DFT results

Within ωB97M(2) with measured sublimation enthalpies and rev-vdW-DF2's formation energy of the solid, the reaction Mo(C6H6)2(g) + Si2Cl6(g) + 3 H2(g) → MoSi2(s) + 2 C6H6(g) + 6 HCl(g) (remark: the same calculation in ωB97M-V missed its lab check) is found to have an enthalpy change of the reaction at 298 K of 1.49 eV.
gaseous Mo(CO)5(N2) (name: pentacarbonyl(dinitrogen)molybdenum) was studied in ωB97M-V//ωB97X-D3(BJ) (remark: not checked against measurements), where its EA_vert equals 0.22 eV, its adiabatic electron affinity for forming the anion as weakly bound fragments equals 1.05 eV and its vertical electron detachment energy of the weakly bound anionic fragment complex equals 2.07 eV.
The etch step *MoI2 + *I → MoI3(g) (the Mo is an adatom, and takes I from the terrace) on Mo(110) with a terrace I density of 3.6 per nm² (1.12 nm² surface cell) was studied in r²SCAN+rVV10 (remark: not checked against measurements; the open-shell product is less sure), where its energy to desorb the gaseous product equals 6.79 eV.
Within CCSD(T)//ωB97X-D3(BJ), the gas-phase dissociative ionization e⁻ + BMe(NH2) → B(NH2)⁺ + CH3 + 2 e⁻ (remark: not checked against measurements) is found to have a thermodynamic threshold (T = 0 K) of 11.89 eV.